Calculated properties

crystal & case & functional & remark & a$_{iso}$(⁷³Ge) [MHz] & b(⁷³Ge) (hyperfine tensor with A∥ = a + 2b) [MHz] \\
\hline
zinc-blende Si$_{0.5}$Ge$_{0.5}$ & $\mathrm{H_{i}}$-$\mathrm{C_{Si}}$, an ordered alloy, charge 0, spin 1/2, about C3v symmetry, nucleus: Ge with 1 H at 2.16 Å and 3 Si at 2.35 Å, with the most spin & r2SCAN on HSE06 geometries & the isotropic part lacks core polarization & -40.7 & -26.7 \\
Ge & $\mathrm{V_{Ge}}$-$\mathrm{V_{Ge}}$, at the measured lattice, charge -3, spin 1/2, about C1 symmetry, nucleus: Ge with 3 Ge at 2.49 to 2.53 Å, 4.28 Å from the atom with the most spin & HSE & probably depends on the cell's size; sensitive to the k-mesh; rough, as it's sensitive to the k-mesh; the isotropic part lacks core polarization & 42.9 & 1.46 \\